Computed values

r2SCAN run on RhCoP (F-43m) finished: B0 = 241 GPa